DFT results

[LAK] Sc2SbSe (R-3m) (remark: doubtful: it includes the strain energy of another functional's geometry): formation energy per atom = -1.25 eV/atom